We ran DFT-HSE06 on AuRhO2 [R-3m] (+1.8% shear strain between [1-100] and [0001]) and found that its mean nearest-neighbour (NN) spacing is 2.043 Å, its d_min(Au–first shell) is 2.057 Å and its longest Au–neighbour distance in the first coordination sphere is 2.057 Å.
We ran SCAN on La₃RuSi [No. 221] and found that its density of states within about 0.2 eV of the Fermi energy is 0.477 states/eV per atom.